Calculated properties

Q: What does DFT-PBEsol give for the band of the Si-O stretch of OH bonded to Si (mixed with the motion of the slab's own bonds; the higher in wavenumber of 2 such; one mode per cell) at the reacting site after the step O-H* + MoOCl4 → O-MoOCl3* + HCl on alpha-cristobalite SiO2 (101) surface carrying 4.9 × 10¹⁴ single silanols/cm² (1.6 nm² supercell) (remark: not checked against measurements; the product may have lower forms; rough, from few k-points)?
A: The integrated IR absorption intensity per cell, summed over both in-plane polarisations is 88 km/mol.

Q: What does DFT-PBEsol give for the band of the symmetric N-H stretch of weakly hydrogen-bonded NH2 bonded to Si (4 modes per cell) at the reacting site before the step N-H* + Hf(MeCp)2Me(OMe) → N-Hf(MeCp)2(OMe)* + CH4 on β-Si3N4(0001) surface terminated with 6.0 NH2 and 6.0 NH per nm² (1.5 nm² supercell) (remark: not checked against measurements)?
A: The IR intensity per cell with the field normal to the surface is 7.6 km/mol.

Task: estimate the HSE06-D3(BJ) result for the band of the Si-O stretch of O bonded to two Al and Si (mixed with the skeletal bend at Si bonded to three C and O; one mode per cell) at the reacting site after the step O-H* + SiMe3Cl → O-SiMe3* + HCl on α-Al2O3(0001) (hydroxylated, bridging OH: 15.3 nm⁻²) (1.4 nm² supercell) (remark: not checked against measurements; the product may have lower forms).
Answer: IR intensity per cell with the field normal to the surface 190 km/mol

Q: What does DFT-PBEsol give for the band of the bend of OH bonded to two Hf (the 3rd highest in wavenumber of 4 such; one mode per cell) at the reacting site before the step (O)2HfCl2* + H2O → (O)2HfCl(OH)* + HCl (earlier: HfCl4 binds at O-H and loses Cl as HCl, then the grafted group loses Cl as HCl to another O-H) on hydroxyl-terminated monoclinic HfO2(-111) with 2.3 terminal and 2.3 bridged OH per nm² (1.3 nm² supercell) (remark: not checked against measurements)?
A: The IR intensity per cell with the field normal to the surface is 15 km/mol.

Task: estimate the rev-vdW-DF2 result for the band of the twist of BH2 bonded to Ge and Si (mixed with the Ge-B stretch of BH2 bonded to Ge and Si; the higher in wavenumber of 2 such; one mode per cell) at the reacting site after the step BH3(g) + H* → BH2* + H2(g) (at a surface Ge atom next to Si) on Si(001)-(2×1):H surface (2.4 nm² supercell) (remark: not checked against measurements; the product may have lower forms).
Answer: IR intensity per cell with the field normal to the surface 0.1 km/mol

Q: What does rev-vdW-DF2 give for the band of the symmetric C-H stretch of CH2 bonded to C and S (one mode per cell) at the reacting site after the step EtSH → SEt* + H* (EtSH dissociates at a bond to H) on bare Ru(0001) (1.0 nm² cell) (remark: not checked against measurements; the product may have lower forms)?
A: The IR intensity per cell with the field normal to the surface is 0.1 km/mol.

Q: What does r²SCAN+rVV10 give for the band of the O-H stretch of weakly hydrogen-bonded OH bonded to Al (the lower in wavenumber of 2 such; 5 modes per cell) on AlN(0001) slab with its topmost Al atoms present as 75% Al–OH and 25% Al–H2O (1.0 nm² supercell) (remark: not checked against measurements; the slab has an unscreened polarization field; noisy force constants)?
A: The IR intensity per cell with the field normal to the surface is 39 km/mol.

Q: What does r²SCAN+rVV10 give for the band of the bend of OH bonded to Ge (mixed with the rock of CH3 bonded to N; one mode per cell) at the reacting site after the step O-H* + Hf(NMe2)4 → O-Hf(NMe2)3* + HNMe2 on Ge(100)-(2×1) with 0.5 ML OH and 0.5 ML H (one of each on every dimer, OH all on one side of the row) (1.3 nm² supercell) (remark: not checked against measurements; this method's intensities are noisy on Si and Ge, and weak ones by twofold or more; the product may have lower forms)?
A: The IR intensity per cell with the field normal to the surface is 5.3 km/mol.